Computed values

optB88-vdW//rev-vdW-DF2 run on the reaction 26 HfSi(s) + Hf(N(CH3)2)3Cp(g) → 13 HfSi2(s) + 11 HfC(s) + 3 HfN(s) + 23/2 H2(g) (remark: this method missed its lab check, putting depositions too far uphill) finished: ΔE_rxn (electronic) = -10.23 eV, reaction Gibbs energy at 200 °C with all gaseous species at partial pressures of 1 bar = -18.73 eV, reaction Gibbs energy at 300 °C with all gaseous species at partial pressures of 1 bar = -19.89 eV, reaction Gibbs energy at 400 °C with all gaseous species at partial pressures of 1 bar = -21.10 eV
r2SCAN run on c-diindium trioxide, silicon–oxygen defect pair (Si_In–Oᵢ), charge -1, C1 symmetry, local vibrational mode: the 2nd highest of 6 found about its light atoms, mainly a stretch of O-Si (remark: further local modes may be missing) finished: mode kinetic energy fraction on O at 1.64 Å from the defect's Si = 0.49, KE(defect Si)/KE(mode) = 0.39, mode kinetic energy fraction on O at 1.66 Å from the defect's Si = 0.07, KE(defect O)/KE(mode) = 0.02, angle of the mode eigenvector to a ⟨110⟩ axis at the defect's silicon atom = 18 deg
LAK on r2SCAN geometries run on amorphous In-Ga-Zn oxide (In:Ga:Zn = 1:4:1), O atom (bonded to 3 Ga and 1 Zn; 3.49 Å from the defect) at an O vacancy holding two H (charge +2; as one H on metal and a hydroxyl; the missing O was bonded to 3 Ga and 1 Zn; nearest metals Ga at 1.8 Å, Ga at 2.0 Å, Ga at 2.4 Å, Zn at 2.7 Å and Ga at 3.5 Å) (remark: such values missed their lab check; a learned potential made the glass) finished: C_Q(¹⁷O) = -3.25 MHz
TASK run on As vacancy near the interface of Al₂O₃ on As-terminated In₀.₅Ga₀.₅As(001), site 6.8 Å inside In₀.₅Ga₀.₅As from interface 1, where the upper (001) face of In₀.₅Ga₀.₅As, terminated by As, meets Al₂O₃, with 2 Ga and 2 In nearest neighbours (remark: one site in one model; a metastable level in HSE06; the same calculation in HSE06 missed its lab check) finished: thermodynamic charge-state transition energy (+1/0) from the valence band top of In₀.₅Ga₀.₅As = 0.65 eV, thermodynamic charge-state transition energy (0/-1) from the valence band top of In₀.₅Ga₀.₅As = 0.68 eV